DFT results

Task: estimate the r2SCAN+rVV10//rev-vdW-DF2 result for the reaction 1/3 Ru(s) + RuH2(PF3)4(g) → 2/3 Ru2P(s) + 10/3 PF3(g) + 2 HF(g) (remark: this method missed its lab check, putting depositions too far uphill).
Answer: reaction free energy at 200 °C with each gas at 1 bar -0.18 eV

Task: estimate the r2SCAN+rVV10//rev-vdW-DF2 result for the reaction 3 AlH3(N(CH3)3)(g) + 1/2 [Cu(Me-amd)]2(g) → CuAl2(s) + AlH2(Me-amd)(g) + 3 N(CH3)3(g) + 7/2 H2(g) (Me-amd: N,N'-dimethylacetamidinate) (remark: this method missed its lab check, putting depositions too far uphill).
Answer: reaction free energy at 200 °C with each gas at 1 bar -4.31 eV, reaction free energy at 300 °C with each gas at 1 bar -4.82 eV and reaction free energy at 400 °C with each gas at 1 bar -5.34 eV

Q: What does RPBE//rev-vdW-DF2 give for the overall reaction Ni(PF₃)₄(g) + 1/2 (AlI₃)2(g) + 3/2 H₂(g) -> NiAl(s) + 4 PF₃(g) + 3 HI(g) (remark: this method missed its lab check, putting depositions too far uphill)?
A: The reaction free energy at 200 °C with each gas at 1 bar is -0.21 eV.

Task: estimate the r2SCAN+rVV10//rev-vdW-DF2 result for the reaction Ru(Me-amd)2(CO)2(g) → Ru(s) + 1/2 C2H4(g) + 4 HCN(g) + 2 CO(g) + 3 CH4(g) (Me-amd: N,N'-dimethylacetamidinate) (remark: this method missed its lab check, putting depositions too far uphill).
Answer: reaction free energy at 200 °C with each gas at 1 bar 0.15 eV

Task: estimate the rev-vdW-DF2 result for the deposition reaction Ni(PF₃)₄ + SiH₄ → NiSi + 4 PF₃ + 2 H₂ (solid NiSi, all other species gaseous) (remark: this method missed its lab check, putting depositions too far uphill).
Answer: reaction free energy at 200 °C with each gas at 1 bar -2.38 eV, reaction free energy at 300 °C with each gas at 1 bar -2.95 eV and reaction free energy at 400 °C with each gas at 1 bar -3.52 eV

Task: estimate the RPBE//rev-vdW-DF2 result for Ni(PF₃)₄(gas) + Si₂Cl₆(gas) + 3 H₂(gas) → NiSi₂(solid) + 4 PF₃(gas) + 6 HCl(gas) (remark: this method missed its lab check, putting depositions too far uphill).
Answer: reaction free energy at 200 °C with each gas at 1 bar 0.49 eV and reaction free energy at 300 °C with each gas at 1 bar -0.29 eV

Task: estimate the rev-vdW-DF2 result for the reaction RuH2(PF3)4(g) + 3/2 [Al(CH3)2Cl]2(g) + 1/2 H2(g) → RuAl(s) + 2 Al(CH3)3(g) + 4 PF3(g) + 3 HCl(g) (remark: this method missed its lab check, putting depositions too far uphill).
Answer: reaction free energy at 400 °C with each gas at 1 bar -0.36 eV